{"compound": "gaseous SeF6", "system": "name: selenium hexafluoride", "method": "G0W0@ωB97X-D3(BJ)//ωB97X-D3(BJ)", "remark": "not checked against measurements", "binding energy of occupied level 5 (counted from the highest, with levels of like energy grouped) [eV]": 21.4, "binding energy of occupied level 6 (counted from the highest, with levels of like energy grouped) [eV]": 26.4, "binding energy of occupied level 7 (counted from the highest, with levels of like energy grouped) [eV]": 38.2, "binding energy of occupied level 8 (counted from the highest, with levels of like energy grouped) [eV]": 39.2}